Computed values

Ba3Si6O12N2 in P-3, No. 147; r²SCAN; G-modulus: 47 GPa; E-modulus: 118 GPa
Ta5N6 in P63/mcm; r²SCAN; G-modulus: 179 GPa; E-modulus: 449 GPa
Sr3Pt in P6322, No. 182; r²SCAN; G-modulus: 12 GPa; E-modulus: 30 GPa
Sr2LaTa3O11 in Immm; r²SCAN; G-modulus: 73 GPa; E-modulus: 185 GPa